r²SCAN run on Li2MgRuH6 in P-31m finished: computed E_gap = 2.75 eV